{"formula": "Ru–CH₃C(CH)C(CH₂)CH₃ bond cleavage in Ru(CH₃C(CH)C(CH₂)CH₃)(CO)₃*, yielding Ru(CO)₃* and CH₃C(CH)C(CH₂)CH₃*, on Ru(101̄5)", "xc": "rev-vdW-DF2", "Ru–C distance in the transition state, breaking bond [angstrom]": 3.15, "abs(ν_imag) at the TS, rigid slab [1/cm]": 51, "net adsorbate charge at the transition state from Bader analysis [e]": -1.16, "E_ZPE(TS) − E_ZPE(IS) [eV]": -0.03}
{"formula": "reaction Ru(dmbd)* → Ru* + dmbd* on Ru/Si-terminated CsCl-type RuSi(110)", "case": "dmbd: 2,3-dimethylbutadiene", "xc": "rev-vdW-DF2", "remark": "the barrier may be too low, as DFT didn't follow the whole path; DFT didn't follow the whole path; the saddle is mainly another motion than the bond's breaking", "Ru–C distance in the transition state, breaking bond [angstrom]": 3.38, "abs(ν_imag) at the TS, rigid slab [1/cm]": 33, "net adsorbate charge at the transition state from Bader analysis [e]": -0.81, "E_ZPE(TS) − E_ZPE(IS) [eV]": -0.08}